Calculated properties

wz-AlN with a cation-site In concentration of 16.7%, (0001) film at -3% biaxial strain, one quasi-random Al40In8N48 cell, lowest unconstrained path found for polarization reversal in 48 formula units; HSE06 on r2SCAN+rVV10 geometries; calculated band gap Eg (at the transition state): 3.7 eV